Calculated properties

elementary step CH2CHO* + * → CH2CH* + O* on Mo(110) by RPBE//rev-vdW-DF2 (remark: not checked against measurements) → ΔE_rxn (species adsorbed separately) -1.57 eV
SiMe3(NMe2) adsorbed on hydroxylated monoclinic ZrO2(-111), with 4.5 bridging OH per nm², molecular adsorbate, areal density 0.75 nm⁻² by RPBE-D3//r2SCAN+rVV10 (remark: not checked against measurements; a bond of the surface opens) → adsorption energy E_ads (negative = exothermic) -0.98 eV
low-density a-InGaZnO4 model with ρ = 4.75 g·cm⁻³, O atom (bonded to 2 In and 2 Zn; 2.59 Å from the defect) at an O vacancy (charge 0; the missing O was bonded to 1 In and 3 Zn; nearest metals Zn at 1.6 Å, In at 1.6 Å, Zn at 2.3 Å, Zn at 3.0 Å and Zn at 3.1 Å) by r2SCAN (remark: such values missed their lab check; a learned potential made the glass; includes a lasting rearrangement of the glass) → nuclear quadrupole coupling constant C_Q of ¹⁷O 1.26 MHz, asymmetry parameter η of the electric field gradient tensor 0.54
non-crystalline HfO2 with 6.7 surface OH groups per square nanometer, reaction [C4H10O3P]H* + Hf(MeCp)2Me(OMe) → [C4H10O3P]Hf(MeCp)2(OMe)* + CH4 (Hf(MeCp)2Me(OMe) = methoxo(methyl)bis(methylcyclopentadienyl)hafnium) at a full inhibitor layer of butylphosphonic acid (bound by BuPO3H2 + OH* → PC4H10O3* + H2O; 3.3 per nm²), in-plane cell area 1.19 nm², pressure of the gas 10 Pa by transition-state theory on r2SCAN+rVV10 (remark: not checked against measurements; one patch of a glass that a learned potential made; other bonds change too; with estimated vibrations) → log10 of the backward rate constant (s⁻¹) at 250 °C 2.7
low quartz (SiO2), Os_Si, charge state +1, total spin 1/2, approximate point group C2 by DD-PBE0 on HSE06 geometries → total oxygen spin population 0.32 electrons, total osmium spin population 0.66 electrons, total silicon spin population 0.01 electrons
atomic H adsorbed on Ru(0001) precovered with 1.9 (Cp) per nm², 1.59 nm² cell by optB88-vdW//rev-vdW-DF2 (remark: the same calculation in rev-vdW-DF2 missed its lab check on clean surfaces; the clean surface's cell may differ in width) → ΔE_ads relative to the clean surface (positive = weaker adsorption) 0.02 eV
diamond cubic Si (Fd-3m), Pt on Si's site next to interstitial O, charge +1, spin 1/2, about Cs symmetry, nucleus: Si with 3 Si at 2.36 to 2.39 Å and 1 Pt at 2.37 Å, 2.37 Å from the atom with the most spin, mean of 2 alike by DD-PBE0 on HSE06 geometries (remark: probably depends on the cell's size; the isotropic part lacks core polarization) → ²⁹Si a_iso -10.1 MHz, ²⁹Si anisotropic HFCC A_aniso (A∥ = A_iso + 2A_aniso) -7.83 MHz
bare α-Al2O3(0001), ordered monolayer of the thiol C8H18S (R-SH → RS* + H*, R = octyl, H* on a surface anion), 2.56 molecules per nm², 1 per cell by rev-vdW-DF2 (remark: this kind of calculation missed its lab check; such changes were mostly too negative) → work function shift ΔΦ on coating (vacuum-level step, excluding band bending) 1.08 eV
amorphous indium gallium zinc oxide with an atomic ratio of In:Ga:Zn = 1:3:2, H atom (neighbours Ga at 1.67 Å (which has 3 O), Ga at 1.72 Å (3 O); nearest O at 2.69 and 2.78 Å) at an O vacancy holding one H (charge +1; as H on metal; the missing O was bonded to 2 Ga and 1 Zn; nearest metals Ga at 2.0 Å, Ga at 2.0 Å, Zn at 2.9 Å, Ga at 3.2 Å and Ga at 3.3 Å) by HSE06 on r2SCAN geometries (remark: such values missed their lab check, which had only other elements; a learned potential made the glass) → ²H quadrupole coupling C_Q (eQV_zz/h) 0.064 MHz, asymmetry parameter η of the electric field gradient tensor 0.61